Simulation summary

With DFT (r2SCAN), we obtain for Al substituting for Hg (next to 2 Se and 2 Te) in Cd3Hg2Se4Te [P1] (1 in 6) a substitutional energy of -0.7 eV.

Calculations on a Si substitutional on O (site 3 of 3) in Ta$_4$SrO$_{11}$ [P6$_3$22] (on 1 of 22 sublattice sites) with DFT (PBEsol) yield a substitutional energy of 8.0 eV.

Calculations on an I substitutional on Se in Pt$_2$TiS$_5$Se [P3m1] (on 1 of 4 sublattice sites) with rVV10 yield a substitutional energy of -0.1 eV.

Calculations on a Si substitutional on Al in AlZn$_2$Pt [P6$_3$/mmc] (on 1 of 8 sublattice sites) with GAM yield a substitutional energy of -0.3 eV.

With DFT (PBEsol), we obtain for a W substitutional on Ti in MoTi$_2$Zr [P4/mmm] (on 1 of 16 sublattice sites) a substitutional energy of 0.0 eV.

Calculations on a Cl substitutional on S in MoWSSe$_3$ [Pmm2] (on 1 of 8 sublattice sites) with DFT (r2SCAN) (remark: doubtful: it includes the strain energy of another functional's geometry) yield a substitutional energy of 1.2 eV.

Calculations on a Se substitutional on Te in 1T-PdTe$_2$ (on 1 of 36 sublattice sites) with DFT (r2SCAN) yield a substitutional energy of 0.1 eV.

With vdW-DF3-opt1, we obtain for In substituting for Hg in AgCuHgGeSe4 [I-4] (1 in 4) (remark: doubtful: it includes the strain energy of another functional's geometry) a substitutional energy of -0.4 eV.

Calculations on a vanadium substitutional on Ti (site 3 of 3) in Al$_2$CrTi$_3$C$_2$ [P3m1] (on 1 of 12 sublattice sites) with DFT (PBEsol) yield a substitutional energy of 0.4 eV.

Calculations on a Sn substitutional on Si (site 1 of 2) in two-layer pseudowollastonite (CaSiO$_3$) (on 1 of 6 sublattice sites) with hybrid DFT (HSE06) yield a substitutional energy of 5.8 eV.

Calculations on a Mn substitutional on Nb in monoclinic fergusonite NbLuO$_4$ (on 1 of 4 sublattice sites) with rev-vdW-DF2 (remark: doubtful: it includes the strain energy of another functional's geometry) yield a substitutional energy of 5.2 eV.

With SCAN, we obtain for a H substitutional on O (next to 1 Ge and 2 Si) in GeSiO$_4$ [Cmmm] (on 1 of 16 sublattice sites) (remark: doubtful: it includes the strain energy of another functional's geometry) a substitutional energy of 6.7 eV.

Calculations on a S substitutional on N in Ga$_5$NPAs$_3$ [Imm2] (on 1 of 5 sublattice sites) with BEEF-vdW (remark: doubtful: it includes the strain energy of another functional's geometry) yield a substitutional energy of -2.5 eV.

Calculations on Ge substituting for C in rhombohedral graphite (C) [R-3m] (1 in 64) with vdW-DF3-opt1 yield a substitutional energy of 5.7 eV.

Calculations on an Ag substitutional on Mg in ZnRh$_5$Mg$_2$B$_2$ [P4/mbm] (on 1 of 8 sublattice sites) with MACE-MPA-0 (machine-learned potential) yield a substitutional energy of 1.9 eV.

Calculations on a Se substitutional on O (next to 2 Ta) in cubic pyrochlore Ta$_2$Ca$_2$O$_7$ (on 1 of 28 sublattice sites) with DFT (PBEsol) yield a substitutional energy of 5.8 eV.